Simulation summary

[DFT-PBEsol] (010)-oriented CsLiCd3O4 surface [Cm], 5.6 Å film: valence band maximum below the vacuum level = 4.58 eV
[DFT-HSE06] orthogersdorffite (NiAsS), (010) surface, 5.6 Å film: E_vac − EF = 4.92 eV
[DFT-r2SCAN] half-Heusler MgNiSb [F-43m], Ag substitutional on Mg (Ag(Mg)), 1 in 8: density of states within about 0.4 eV of the Fermi energy = 0.479 states/eV per atom
[SevenNet-l3i5 (machine-learned potential)] Ba2PbB6O12 [R-3], neutral O vacancy (next to 2 B), 42-atom cell, from the pure elements: E_form = 5.37 eV
[DFT-PBEsol] TiNb2Ru3 [P4/mmm], (110) surface, 8.6 Å film: specific surface energy = 2.54 J m⁻²
[DFT-r2SCAN] ZnAl4O7 [C2/c], neutral Al vacancy (V(Al)) (site 2 of 2), 48-atom cell: calculated largest spacing between adjacent energy levels near the Fermi level = 2.958 eV, calculated highest occupied to lowest unoccupied eigenvalue gap = 1.167 eV
[PET-OMat-S (machine-learned potential)] (001)-oriented LuB12 surface [Fm-3m], 3.7 Å film: specific surface energy = 3.28 J m⁻²
[vdW-DF-C09] VIr5 [Cmmm], (100) surface, 7.6 Å film: E_vac − EF = 5.07 eV